compound & case & method & remark & result \\
\hline
clean (100)-oriented TiN surface & reaction [C6H6N]* + Ru(cymene)(chd) → [C6H6N]Ru(cymene)* + chd (Ru(cymene)(chd) = (1,3-cyclohexadiene)(p-cymene)ruthenium) at a full inhibitor layer of aniline (bound by aniline → C6H6N* + ½ H2; 4.5 per nm²), 1.78 nm² cell, gas at 10 Pa & transition-state theory on optB88-vdW//r2SCAN+rVV10 & not checked against measurements; from a constrained structure, not a true saddle; the final products' energy is unknown; with estimated vibrations & log10 of the net rate per site in s⁻¹, ignoring competing reactions (150 °C) -69.2; log10 of the net rate per site in s⁻¹, ignoring competing reactions (250 °C) -56.5; log10 of the net rate per site in s⁻¹, ignoring competing reactions (350 °C) -47.8 \\
F-terminated amorphous HfO2 (6.7 F nm⁻²) & reaction Ru(dmbd)(CO)3 → Ru(dmbd)(CO)2* + CO (Ru(dmbd)(CO)3 = tricarbonyl(2,3-dimethylbutadiene)ruthenium), 1.19 nm² cell & ωB97M-V//r2SCAN+rVV10 & not checked against measurements; one patch of a glass that a learned potential made; the slab has a lower form & reaction energy (from the separated reactants to the adsorbed products) -0.43 eV; reaction energy (from the separated reactants to the separated products) 0.07 eV; desorption energy of the gaseous product 0.50 eV \\
α-cristobalite SiO2(101) surface with 4.9 Si-H groups per nm² & reaction Ru(PhEt)(Et-chd) → RuC16H22(H)* (in which its Ru-C bond parts, with what it took from the surface in brackets; Ru(PhEt)(Et-chd) = (1-ethyl-1,4-cyclohexadiene)(ethylbenzene)ruthenium), 1.63 nm² cell, gas at 10 Pa & transition-state theory on r2SCAN+rVV10 & this method missed its lab check on sticking probabilities; a lower path may exist; with estimated vibrations & log10 of the prefactor of the reaction from the adsorbed state in s⁻¹ (250 °C) 13.4; log10 of the rate constant of the reaction from the adsorbed state in s⁻¹ (250 °C) -1.8 \\
bare W(110) & MoO2Br2 adsorbed on a full inhibitor layer of butanethiol (bound by BuSH → C4H9S* + ½ H2; 6.1 per nm²), 1.48 nm² cell & transition-state theory on optB88-vdW//r2SCAN+rVV10 & not checked against measurements; the adsorbed precursor is ionized, so this holds only at about one per cell; with estimated vibrations & Arrhenius activation energy of molecular desorption (400 °C) 0.69 eV; log10 of the rate constant of molecular desorption in s⁻¹ (250 °C) 10.3; log10 of the rate constant of molecular desorption in s⁻¹ (400 °C) 11.8; log10 of the rate constant of molecular desorption in s⁻¹ (550 °C) 12.7 \\
pristine Ru(0001) & tricarbonyl(trimethylenemethane)ruthenium adsorbed on a full inhibitor layer of butyltrihydroxysilane (bound by Si(nBu)(OH)3 → SiC4H11O3* + ½ H2; 5.1 per nm²), less one molecule per cell,, 1.57 nm² cell & optB88-vdW//r2SCAN+rVV10 & not checked against measurements; the reference layer relaxed to a lower form & molecular adsorption energy (negative if bound) -0.70 eV \\
pristine Cu(111) & bis(cyclopentadienyl)nickel adsorbed on a full inhibitor layer of aniline (bound by aniline → C6H6N* + ½ H2; 5.4 per nm²), 1.48 nm² cell, gas at 10 Pa & transition-state theory on optB88-vdW//r2SCAN+rVV10 & not checked against measurements; with estimated vibrations & log10 of the equilibrium fractional coverage by the intact molecule, ignoring reactions (250 °C) -8.3 \\